Calculated properties

r2SCAN predicts that LiV2O4 spinel has a magnetic moment of 0.43 μB/atom. rev-vdW-DF2 gives AgTe4 in R-3m a magnetic moment of 0.00 μB/atom. PBEsol gives Zr6Pt2Pb in I4/mcm a magnetic moment of 0.00 μB/atom. r2SCAN gives YNbN2 in I41/amd a magnetic moment of 0.00 μB/atom. HSE06+D3 predicts that IOCl in R-3 has a magnetic moment of 0.00 μB/atom. r2SCAN gives CoAlO3 in R-3 a magnetic moment of 0.00 μB/atom. vdW-DF-cx predicts that Ca8GeSb in P4mm has a magnetic moment of 0.00 μB/atom. r²SCAN+rVV10 gives Ga8Ge2As8H9Cl8F in P3m1 a magnetic moment of 0.00 μB/atom.